DFT results

r2SCAN+rVV10 run on isolated slab with 8 metal-atom layers built from bulk P42/nmc HfO2 in the (101) orientation, indexed on a 3.6 × 3.6 × 5.2 Å cell, with 4 × (O replaced by 2 F) on each face per 45 Å² cell (remark: not checked against measurements; it may have no barrier to the lower form; only metastable) finished: spacing between cation layers 7 and 8 (counted from the face with the higher vacuum level) = 3.188 Å
DD-PBE0 run on one absorbed water molecule (undissociated or split into a hydroxyl pair) in amorphous InGaZnO4 prepared at a cooling rate of 3 K/ps, at a site beside a void where it rests at charge 0 as two hydroxyls, with O bonded to Ga at 1.91 Å, Zn at 2.01 Å, Zn at 2.09 Å, and O bonded to Ga at 2.01 Å, In at 2.26 Å, Fermi level at the conduction band minimum, against water vapour (remark: a learned potential made the glass; not checked against measurements, and a related check on crystals missed; without dispersion; one site in one model) finished: formation energy (charge 0) = -1.17 eV
r2SCAN+rVV10 run on low-cristobalite SiO2(101) carrying 4.9 single (Q³) SiOH groups per 100 Å², reaction O-Zr(C5H5)(NMe2)2* + NH2 → O-Zr(C5H5)(NMe2)(NMeCH2)* + NH3 (hydrogen abstraction by a radical; following O-H* + ZrCp(NMe2)3 → O-Zr(C5H5)(NMe2)2* + HNMe2; the grafted Zr is bonded to one O of the surface), 1.63 nm² cell finished: computed gap of the thin slab with its surface states (after the step, with any gaseous product gone) = 1.44 eV